crystal & space group & method & lowest zone-center optical phonon frequency (negative if imaginary) [cm⁻¹] \\
\hline
Be$_{3}$CdS$_{2}$Se$_{2}$ & R3m & DFT (PBEsol) & 41.48 \\